Calculated properties

With DFT (r2SCAN), we obtain for an O atom (bonded to 3 In and 1 Zn at 1.94 to 2.43 Å) in amorphous multicomponent oxide with In, Ga and Zn cations in a mole ratio of 4:1:1 (melt-quench model no. 6, without defects) (remark: such values missed their lab check; a learned potential made the glass) a NQCC C_Q for ¹⁷O of 5.19 MHz and a quadrupolar asymmetry parameter ηQ of 0.16.